Computed values

NaMg<sub>5</sub>Cr<sub>4</sub>Si<sub>5</sub>O<sub>20</sub>(AsO<sub>4</sub>) (I-4c2), Vac<sub>O</sub> (q = 0) / r²SCAN+U / vacancy-induced Δμ<sub>tot</sub> 0.00 μB